* Sc₂CdSi₂ (scandium cadmium silicide) in P4/mbm: r²SCAN density of states within about 0.2 eV of the Fermi level 0.331 states/eV per atom
* CaHN in Pnma: r²SCAN calculated band gap 2.6 eV
* Ag₂Ca₄CoCuN₂ in I4/mmm: GGA-PBEsol transverse speed of sound in a polycrystal 2.857 km/s, elastic Debye temperature 361.6 K
* BaScAgSe₃ (barium scandium silver selenide) in Cmcm: GGA-PBEsol energy of formation -1.5 eV/atom
* BeZnS₂ (beryllium zinc sulfide) in P4̄m2, +3% uniaxial deformation along [001]: HSE calculated smallest direct gap 4.317 eV
* Hg₂AlBiO₆ (mercury aluminum bismuth oxide) in R3, lattice fixed to that of Cd₂AlBiO₆: HSE calculated band gap 1.4 eV
* Cd₂MgSTe₃Zn in Pm: HSE highest zone-centre vibration of the computed cell 311.6 cm⁻¹, energy of mixing from MgZn3STe3 and MgCd3STe3 in the Pm structure 3.722 meV/atom
* Al4PAsSb2 in R3m: DFT-LDA volume 25 Å³/atom